First-principles data

V_O in low-density a-InGaZnO$_4$ (4.75 g/cm³), E$_F$ at CBM, ½O$_2$ as reference state, 168-atom structure no. 2 by r²SCAN (remark: a learned potential made the glass; not checked against measurements) → E$_f$ + E$_m$ (lowest formation energy, long-range migration barrier), q = +2 4.47 eV